First-principles data

Compound & Symmetry & System & Functional & Remark & Result \\
\hline
monoclinic Ba₃Sr₂Ca & Pm & - & HSE06 & - & compression modulus 10 GPa \\
tetragonal Pd₉NiSn₂ & P4/mmm & - & HISS & not the ground state; doubtful & N(E) within ~0.4 eV of EF 0.607 states/eV per atom \\
cubic Fe₂CoGe & F-43m & gallium dopant on a cobalt site (Ga_Co), 1 in every 8 substituted & PBEsol & - & N(E) within ~0.4 eV of EF 0.642 states/eV per atom; spin polarization near the Fermi level -9.39 %; total magnetic moment per cell 40.12 Bohr magnetons; largest on-site spin moment 2.666 Bohr magnetons \\
tetragonal MgZnSi₂P₄ & I-4 & - & PBEsol & - & c33 113.4 GPa; c44 56.36 GPa; Poisson's ratio (Voigt–Reuss–Hill average) 0.287; longitudinal acoustic velocity (polycrystalline average) 7.019 km/s; aggregate shear-wave velocity VS 3.837 km/s; elastic Debye temperature θD 471.3 K \\
monoclinic HCrO₂ & Cc & neutral chromium monovacancy (V_Cr), 32-atom supercell, elemental reference states & HSE06 & doubtful: it includes the strain energy of another functional's geometry & E_f 8.66 eV \\
PdAg₃ & - & (100) slab, t_film ≈ 12 Å, surface ∥ parent {0001}_hex, Zn replacing the outermost Ag & r²SCAN & - & N(E) within ~0.2 eV of EF 0.354 states/eV per atom \\
hexagonal ZrRh₆Ge₄ & P-6m2 & neutral interstitial carbon atom (Cᵢ), 33-atom supercell, elemental reference states & MACE-MPA-0 (machine-learned potential) & - & E_f 1.36 eV \\
Mn2Cr3GaS8 & R-3m & Fe substituting for Mn, 1 in 4 & r²SCAN & - & lattice parameter a 7.127 Å; c-axis lattice parameter 17.54 Å; average distance from the dopant site to its 4 nearest neighbors 2.328 Å; relative change in volume per atom -1.000 % \\